WV in #227 | r²SCAN | volume 15 Å³ per atom
Al₂InSc₃N₆ in #12, neutral Sc monovacancy (site 2 of 2), 36-atom host supercell, chemical potentials taken from the elemental phases | PET-OMat-S+D3(BJ) (machine-learned potential) | formation energy 9.1 eV
Sc3Hf in Pmmn | r²SCAN | elastic Debye temperature 300.5 K
Sn₂Ir in #225, (311) surface plane, 9.6 Å slab | WC (remark: doubtful: it includes the strain energy of another functional's geometry) | surface energy 1.3 J/m²
CuRh₂Si in #225, Ni substitutional on Cu, on 1 of 8 sublattice sites | PBEsol+DMFT | largest lasting moment of a d shell in the paramagnet 0.587 μB | largest instantaneous moment of a d shell 1.161 μB
BiCd₂SbO₆ in #146 | TM | electron effective mass 0.76 electron masses
Co₄HfY in #216, La substitutional on Y, on 1 of 4 sublattice sites | MACE-MPA-0 (machine-learned potential) | substitution energy 0.8 eV
BaSb₂P in #12, neutral Sb on the P site, periodic cell with 32 atoms | r²SCAN | mean outward shift of the defect site's first shell of neighbours 0.216 Å | largest shift of a host atom 0.230 Å
AuAgBa₄O₄F₂ in #12 | r²SCAN (remark: doubtful) | hole mass (harmonic mean over directions) 6.406 m_e
CaY3Si8 in P-4m2, neutral Y vacancy (site 2 of 2), 48-atom cell | r²SCAN | mean outward shift of the defect site's first shell of neighbours -0.026 Å | largest shift of a host atom 0.089 Å
InCdTlBr₆ in #149, (112̄0) surface plane, 14.0 Å slab | r2SCAN+SOC (remark: doubtful: it includes the strain energy of another functional's geometry) | surface energy 0.1 J/m²
Cu₂CaSb₂O₄Se₂ in #139, neutral Cu monovacancy, 44-atom host supercell, chemical potentials taken from the elemental phases | MACE-MPA-0 (machine-learned potential) (remark: doubtful: it includes the strain energy of another functional's geometry) | formation energy 0.7 eV
TaW3Se5Te3 in P3m1, neutral Se interstitial, 48-atom cell | rev-vdW-DF2 (remark: doubtful: the cells may differ in a second way, such as a distortion that only some of them made, so their differences needn't come from the stated change) | density of states within about 0.4 eV of the Fermi level 0.387 states/eV per atom
FeV₅C₂ in #31 | HSE | volume 10 Å³ per atom
InAgPtSc in #216, (110) surface plane, 11.6 Å slab | r2SCAN+SOC (remark: doubtful: it includes the strain energy of another functional's geometry) | surface energy 1.2 J/m²
Ga₅ZnSc in #123 | r2SCAN+SOC | density of states within about 0.4 eV of the Fermi level 0.330 states/eV per atom
InSbS in C2/m, sheet, 1 layer | mTASK | electron effective mass 0.46 electron masses
ZrHfCN in #99, neutral Zr on the Hf site (next to 1 C and 5 N), periodic cell with 48 atoms | GGA-PBEsol | density of states within about 0.4 eV of the Fermi level 0.237 states/eV per atom
Al₂HfSc₄ in #166, (0001) surface plane, 7.3 Å slab | PET-OMat-S (machine-learned potential) | surface energy 1.1 J/m²
NbAsSe₅, Ta substitutional on Nb in a sheet, on 1 of 4 sublattice sites | HSE (remark: doubtful: the k-mesh, or the interpolation on it, may be too coarse) | work function 4.9 eV
AuV₂S₄ in #44, (110) surface plane, 12.3 Å slab | rMS-RPBEl (remark: doubtful: the gap is so narrow that the bands may be crossed or inverted) | calculated band gap 0.0 eV
Pd₃NaSi₂ in #44, neutral Si monovacancy (site 2 of 2), periodic cell with 36 atoms | r²SCAN | mean outward shift of the defect site's first shell of neighbours -0.017 Å | largest shift of a host atom 0.642 Å
Cu₂YLaO₄ in #164, (112̄0) surface plane, 7.3 Å slab | HISS+SOC | ionization energy 5.2 eV
Zn2Cd2STe3 in Cmm2 | PET-OMat-S (machine-learned potential) | bulk modulus 42 GPa
AlCuNiNb in #216, neutral Nb monovacancy, periodic cell with 32 atoms | HSE | density of states within about 0.4 eV of the Fermi level 0.245 states/eV per atom
CdMg₂N₂ in #139 | r²SCAN | volume 13 Å³ per atom
Ca₈As₅S in #82 | r2SCAN+rVV10 | density of states within about 0.4 eV of the Fermi level 0.470 states/eV per atom
ZnAlAsS in R3m, (11-20) surface, 7.8 Å film | HSE | calculated smallest direct gap 2.975 eV
CuAu₂Ag₄ in #71 | GGA-PBEsol | volume 16 Å³ per atom
SnLi₂I₄ in #2, Bi substitutional on Sn, on 1 of 5 sublattice sites | GGA-PBEsol (remark: doubtful: the cells may differ in a second way, such as a distortion that only some of them made, so their differences needn't come from the stated change) | calculated widest gap near the Fermi level 1.169 eV | calculated gap between filled and empty levels 0.545 eV
In₂ZnAg₉ in #123, neutral Ag interstitial, 24-atom host supercell, chemical potentials taken from the elemental phases | r²SCAN | formation energy 2.9 eV
BiOsBaO₆ in #149, neutral O interstitial, 27-atom host supercell, chemical potentials taken from the elemental phases | r²SCAN (remark: doubtful) | formation energy -0.3 eV